Simulation summary

formula & symmetry & case & functional & remark & result \\
\hline
4H-SiC & P63mc & F on C's site next to vanadium (V, which isn't a vacancy) on Si's site, 4H polytype, charge +3, spin 1/2, on the quasi-cubic site of C and the quasi-cubic site of Si, about C1 symmetry, nucleus: C with 3 Si at 1.86 to 1.87 Å and 1 V at 1.96 Å, 1.96 Å from the atom with the most spin & HSE & - & carbon-13 contact hyperfine coupling -13.9 MHz; anisotropic ¹³C HFC A_aniso (A∥ = A_iso + 2A_aniso) 3.62 MHz; net spin within the atom's Voronoi cell 0.017 electrons; s-orbital spin population in the atom's PAW sphere -0.002 electrons \\
C & Fd-3m, cubic & substitutional Zn atom, charge 0, spin 1, about C2v symmetry, nucleus: C with 3 C at 1.49 to 1.50 Å and 1 Zn at 1.84 Å, with the most spin, mean of 2 alike & r²SCAN on HSE06 geometries & in a test radical the isotropic part was over 25% off the all-electron value & carbon-13 contact hyperfine coupling 42.7 MHz; anisotropic ¹³C HFC A_aniso (A∥ = A_iso + 2A_aniso) 24.7 MHz \\